Calculated properties

LDA predicts that NiCo₂Sn₂ (P6̄m2) (remark: not the ground state; doubtful: it includes the strain energy of another functional's geometry) has a formation enthalpy of -0.06 eV atom⁻¹.
LDA predicts that BaPtSn₃ (I4mm) has a formation enthalpy of -0.74 eV atom⁻¹.
r2SCAN predicts that LuAlB₂O₆ (R3̄) has a formation enthalpy of -3.19 eV atom⁻¹.
PET-OMat-S (machine-learned potential) gives Ti2W2C3 (Imm2) a formation enthalpy of -0.48 eV atom⁻¹.
BEEF-vdW predicts that disilicon tritelluride (Si₂Te₃) (P3̄1m) has a formation enthalpy of 0.05 eV atom⁻¹. Measurements on Si2Te3 (P-31c) find a formation enthalpy of -18.3 kcal/mol (mass spectrometry of vapour).
LDA predicts that CdInGaSnAs₄ (I4̄) has a formation enthalpy of -0.17 eV atom⁻¹.
PET-OMat-S (machine-learned potential) predicts that FeNi₅Ga₂ (I4/mmm) has a formation enthalpy of -0.24 eV atom⁻¹.
HSE06 gives K2AuAs (Cmcm) a formation enthalpy of -0.56 eV atom⁻¹.